Computed values

* monoclinic K<sub>3</sub>Nd(PO<sub>4</sub>)<sub>2</sub> (P2<sub>1</sub>/m, monoclinic): r²SCAN average electron effective mass 1.00 m0
* monoclinic Na<sub>2</sub>ErYSe<sub>4</sub> (P2/m, monoclinic): r2SCAN+rVV10 average electron effective mass 0.53 m0